Calculated properties

[HSE06] IrGa4Al (I4/mcm), silicon dopant on a gallium site, 1 in 16 (remark: doubtful): density of states within about 0.4 eV of the Fermi energy = 0.262 states/eV per atom
[r2SCAN] NbMo5 (C2/m): density of states within about 0.4 eV of the Fermi energy = 0.545 states/eV per atom
[TM] La2TiIr4Ge3 (C222): density of states within about 0.4 eV of the Fermi energy = 0.666 states/eV per atom
[BEEF-vdW] Ir3Pt (P4/mmm), nickel dopant on a platinum site, 1 in 8: density of states within about 0.4 eV of the Fermi energy = 1.186 states/eV per atom
[r2SCAN] Ti4AlGeC2 (P-6m2): density of states within about 0.4 eV of the Fermi energy = 0.378 states/eV per atom
[PBEsol] BaPt4In6 (P-6m2): density of states within about 0.4 eV of the Fermi energy = 0.359 states/eV per atom
[M06-SX] SrCaSi4 (P-3m1), Cd substituting for Ca, 1 in 4: density of states within about 0.4 eV of the Fermi energy = 0.146 states/eV per atom
[OFR2] TaWMo2Ru2Pt2 (Cmmm): density of states within about 0.4 eV of the Fermi energy = 0.664 states/eV per atom
[r2SCAN+D3(BJ)] HfTaS2Se2 (P3m1), neutral selenium on the sulfur site (next to 3 Ta), 24-atom cell: density of states within about 0.4 eV of the Fermi energy = 0.330 states/eV per atom
[r2SCAN+SOC] Ba5Sn2Bi (I4/mcm): density of states within about 0.4 eV of the Fermi energy = 0.455 states/eV per atom
[r2SCAN] IrCoNiAl3 (Amm2): density of states within about 0.4 eV of the Fermi energy = 0.277 states/eV per atom, spin polarization near E_F = 26.65 %, largest atomic spin magnetic moment = 1.085 μ_B
[LAK] tantalum disilicide (TaSi2) (P3_112), tin dopant on a silicon site, 1 in 18: density of states within about 0.4 eV of the Fermi energy = 0.279 states/eV per atom